Task: estimate the hybrid DFT (HSE06) result for C on O's site in HfO2 (Pca21) (on the O site with 4 Hf neighbours at a mean 2.18 Å, net spin 0 μB at charge +6 and 1 μB at charge +5, in a metastable form at charge +6) (remark: it has rearranged away from the named sites; one charge is never the lowest (negative U); an unsure charge correction; a lower structure may be missing; such energies were too low in their lab check).
Answer: vertical emission energy if radiative (electron capture at charge +6) 2.11 eV and vertical photoionization energy (hole release from charge +6) 3.98 eV

Q: What does DD-r2SCAN give for V(Al) in rhombohedral perovskite AlLaO3 (total magnetic moment 3 μB for q = +2 and 2 μB for q = +1) (remark: the same atoms are lower as another defect; the spin is unsure; such values missed their lab check)?
A: The vertical emission energy if radiative (electron capture at charge +2) is 3.63 eV and the vertical photoionization energy (hole release from charge +2) is 2.61 eV.

Task: estimate the DD-r2SCAN result for Pd(C) in C (Fd-3m) (total magnetic moment 2 μB for q = 0 and 3 μB for q = -1) (remark: the spin is unsure; such values missed their lab check).
Answer: vertical emission energy if radiative (electron capture at charge 0) 1.81 eV, vertical photoionization energy (electron release from charge -1) 2.23 eV, vertical emission energy if radiative (hole capture at charge -1) 3.36 eV and vertical photoionization energy (hole release from charge 0) 3.77 eV

Q: What does DFT (r2SCAN) give for V(N) in cubic BN (total magnetic moment 0 μB for q = +1 and 1 μB for q = 0) (remark: such energies were too low in their lab check)?
A: The vertical emission energy if radiative (electron capture at charge +1) is 0.32 eV, the vertical photoionization energy (electron release from charge 0) is 2.04 eV, the vertical emission energy if radiative (hole capture at charge 0) is 2.96 eV and the vertical photoionization energy (hole release from charge +1) is 4.68 eV.

Q: What does hybrid DFT (HSE06) give for C on Si's site next to interstitial F in α-quartz SiO2 (P3221) (net spin 0 μB at charge +1 and 1 μB at charge 0) (remark: the same atoms are lower as another defect; a lower electronic state was found; it has rearranged away from the named sites; such energies were too low in their lab check)?
A: The vertical emission energy if radiative (electron capture at charge +1) is 0.47 eV and the vertical photoionization energy (hole release from charge +1) is 7.35 eV.

Task: estimate the DD-r2SCAN result for C on Si's site next to interstitial N in diamond cubic Si (Fd-3m) (net spin 0 μB at charge +1 and 1 μB at charge 0) (remark: such values missed their lab check).
Answer: vertical emission energy if radiative (electron capture at charge +1) 0.61 eV, vertical photoionization energy (electron release from charge 0) 1.03 eV, vertical emission energy if radiative (hole capture at charge 0) 0.12 eV and vertical photoionization energy (hole release from charge +1) 0.54 eV

Task: estimate the DFT (r2SCAN) result for Mo(i) in corundum (Al2O3) (total magnetic moment 1 μB for q = +1 and 0 μB for q = 0) (remark: such energies were too low in their lab check).
Answer: vertical emission energy if radiative (electron capture at charge +1) 0.84 eV, vertical photoionization energy (electron release from charge 0) 3.02 eV, vertical emission energy if radiative (hole capture at charge 0) 4.13 eV and vertical photoionization energy (hole release from charge +1) 6.31 eV

Q: What does DD-r2SCAN give for N(O) in baddeleyite (ZrO2) (O site with Zr coordination number 3 and average bond distance 2.09 Å, supercell moment 1 μB for charge +4, 0 μB for charge +3, metastable atomic arrangement for charge +4) (remark: it has rearranged away from the named sites; one charge is never the lowest (negative U); the spin is unsure; such values missed their lab check)?
A: The vertical emission energy if radiative (electron capture at charge +4) is 2.84 eV and the vertical photoionization energy (electron release from charge +3) is 5.57 eV.